Calculated properties

| Formula | Symmetry | Theory | Electron band mass [m_0] |
|---|---|---|---|
| tetragonal Sr2Sc2O5 | P4/mmm, #123 | LDA | 0.75 |